DFT (r2SCAN) gives O substituting for N in AlN (space group F-43m) (1 in 27) an a-axis length of 4.368 angstrom, an average bond length at the dopant site (4 nearest neighbors) of 1.959 angstrom and a ΔV/V (per-atom volumes) of -0.099 %.
TPSS gives Cr substituting for W (next to 4 Mo and 4 W) in W3Mo4 (space group R3m) (1 in 12) (remark: doubtful: it includes the strain energy of another functional's geometry) a substitutional energy of 0.4 eV.
PET-OMAD-S+D3(BJ) (machine-learned potential) predicts that the (0001) surface of alpha-quartz GeO2 (space group P3121) (9.4 Å film) has a γ<sub>surf</sub> of 1.2 J/m².
PET-MAD-S 1.6 (machine-learned potential) gives SrCu<sub>2</sub>Ga(11-20) (space group R-3m) (d<sub>slab</sub> = 4.2 Å) a γ<sub>surf</sub> of 1.0 J/m².
r²SCAN+D3(BJ)-ATM predicts that the (11-20) surface of GeSi2C2Sn (space group P3m1) (3.5 Å film) has an EA of 4.1 eV.
rVV10 predicts that Hf<sub>2</sub>SeTe<sub>3</sub> (space group P3m1) has a D(E) averaged from about 0.4 eV below to about 0.4 eV above E<sub>F</sub> of 0.365 states/eV per atom.
DFT (LDA) predicts that CuAl<sub>7</sub>(11-20) (space group R-3m) (d<sub>slab</sub> = 4.3 Å) has an E<sub>vac</sub> − E<sub>F</sub> of 4.2 eV.
PW91 gives Ba<sub>2</sub>AgSb(110) (space group Fm-3m) (d<sub>slab</sub> = 11.6 Å) an EA of 2.7 eV.
HSEsol predicts that tetragonal BiOI (space group P4/nmm) has a calculated minimum direct band gap of 2.496 eV. In the lab, it shows a smallest direct gap of 1.94 eV (298 K, optical absorption).
DFT-PBE gives CuAl<sub>3</sub>(110) (space group P4/mmm) (d<sub>slab</sub> = 7.9 Å) an E<sub>vac</sub> − E<sub>F</sub> of 4.4 eV.
DFT (LDA) gives a neutral Al vacancy (site 2 of 5) in WMoAl<sub>10</sub> (space group P312) (36-atom supercell, elemental reference states) a formation energy E<sub>f</sub> of 2.0 eV.
DFT-PBEsol predicts that YNbPd(110) (space group I4mm) (d<sub>slab</sub> = 11.4 Å) has an avg. NN distance r<sub>NN</sub> of 2.773 angstrom, a slab thickness between the outermost nuclei of 9.818 angstrom and a shortest nearest-neighbor distance of 2.545 angstrom.